SrHg2Ga2 in P4/nmm, no. 129, +2% (110) biaxial strain / r²SCAN / lattice strain perpendicular to the (110) planes: -1.526 %
Ta5Ga3 in I4/mcm, no. 140, +0.8% (110) biaxial strain / r²SCAN / lattice strain perpendicular to the (110) planes: -0.490 %
ordered PbMgS0.5Se1.5 in P4mm, no. 99, +1.5% (110) biaxial strain / HSE06 / lattice strain perpendicular to the (110) planes: -0.383 %
La2CoNiCu2Si4 in P4mm, no. 99, +3% (110) biaxial strain / r²SCAN / lattice strain perpendicular to the (110) planes: -2.650 %
Ba3Sr5Ti8O24 in P4/mmm, +3% biaxial strain in the (110) plane / r²SCAN / lattice strain perpendicular to the (110) planes: -1.325 %
Ca6SnSiO2 in P4/mmm, +1.2% biaxial strain in the (110) plane / r²SCAN / lattice strain perpendicular to the (110) planes: -0.531 %
Sr2Pd4As3Pb in P-4m2, -0.75% biaxial strain in the (110) plane / r²SCAN / lattice strain perpendicular to the (110) planes: 0.943 %
Ti2Nb2MoNi in P4mm, no. 99, -3% (110) biaxial strain / r²SCAN / lattice strain perpendicular to the (110) planes: 3.937 %
RhIn3 in P4_2/mnm, no. 136, +0.75% (110) biaxial strain / r²SCAN / lattice strain perpendicular to the (110) planes: -0.497 %
chalcopyrite zinc silicon arsenide, -1.2% (110) biaxial strain / HSE06 / lattice strain perpendicular to the (110) planes: 0.720 %
CrMnPt6 in P4/mmm, no. 123, +2% (110) biaxial strain / r²SCAN / lattice strain perpendicular to the (110) planes: -1.571 %
RuIn3 in P4_2/mnm, no. 136, +0.75% (110) biaxial strain / HSE06 / lattice strain perpendicular to the (110) planes: -0.472 %